With HSE, we obtain for an oxygen vacancy with H added, close to the interface between Al₂O₃ and In-terminated InP(001) (0.1 Å into the amorphous Al2O3 from interface 1, the upper cation-terminated (001) face of InP against Al2O3) (remark: one site in one model; includes a wider rearrangement of the stack; a lower structure may be missing; the passivant doesn't stay bonded at the defect; a nearby site is lower; a lower state of another sort isn't counted; not checked against measurements) a H passivation (binding) energy vs. interstitial H at 4.4 Å depth in amorphous Al₂O₃, EF − EV = 0 in InP, positive if bound of 0.48 eV.